Simulation summary

Q: What does r2SCAN+rVV10 give for the reaction Ta-O + CH3OH → Ta-OCH3 + H-O of one molecule with one Ta-O bond in a-Ta₂O₅ (at one 1.97 Å bond picked for a low transition state and for a low product, with the attacked Ta bonded to 6 O, and the leaving O to 2 Ta at an angle of 171° to the bond, with the molecule beside it, before it reacts) (remark: a learned potential made the glass; other bonds change too)?
A: The leaving-group distance d(Ta–O_lg) at the attacked Ta is 2.00 Å, the distance of the molecule's oxygen atom from the attacked tantalum atom is 2.40 Å, the interatomic distance between the reacting molecule's O and the migrating H is 1.00 Å and the distance between the leaving O and the transferred H is 2.26 Å.